Simulation summary

WMo7 [P2/m] by PBE => volume 15.8 Å³/atom
Bi₂RuCoO₆ [P4/mmm] by PBEsol => density of states within about 0.2 eV of the Fermi level 0.705 states/eV per atom, spin polarisation near the Fermi level -41.25 %, largest spin moment on one atom 1.831 μB